AgPt<sub>2</sub>Mo<sub>9</sub> [No. 10], neutral Ag<sub>Pt</sub>, 24-atom cell, μ<sub>i</sub> = μ<sub>i</sub>(pure element)
functional: DFT (r2SCAN)
formation enthalpy: 2.1 eV

BeCdSe2 [I-42d], neutral Be vacancy, 32-atom cell, from the pure elements
functional: DFT (PBEsol)
remark: doubtful
formation enthalpy: 3.5 eV

Mo<sub>7</sub>Ti [No. 123], neutral Ti<sub>Mo</sub> (site 4 of 4), Mo-rich limit, 32-atom supercell
functional: hybrid DFT (HSE06)
remark: doubtful: it includes the strain energy of another functional's geometry
formation enthalpy: 0.4 eV

Al<sub>2</sub>GaPSb<sub>2</sub> [No. 156], neutral Ga<sub>i</sub>, 54-atom cell, μ<sub>i</sub> = μ<sub>i</sub>(pure element)
functional: hybrid DFT (HSE06)
remark: doubtful
formation enthalpy: 1.8 eV

Al<sub>3</sub>CoRu<sub>2</sub> [No. 123], neutral V<sub>Ru</sub>, 24-atom cell, μ<sub>i</sub> = μ<sub>i</sub>(pure element)
functional: MACE-MPA-0 (machine-learned potential)
formation enthalpy: 1.3 eV

Al<sub>6</sub>GaP<sub>6</sub>As [No. 160], neutral Ga<sub>Al</sub> (site 5 of 6), 42-atom cell, μ<sub>i</sub> = μ<sub>i</sub>(pure element)
functional: SevenNet-l3i5 (machine-learned potential)
formation enthalpy: 0.4 eV

Sc4O [Pm-3m], neutral Sc vacancy (12-fold site), 35-atom cell, O-rich
functional: DFT (r2SCAN)
formation enthalpy: -0.3 eV

Zr2TiGeO8 [C222], neutral Zr vacancy, 48-atom cell, from the pure elements
functional: DFT (r2SCAN)
formation enthalpy: 16.5 eV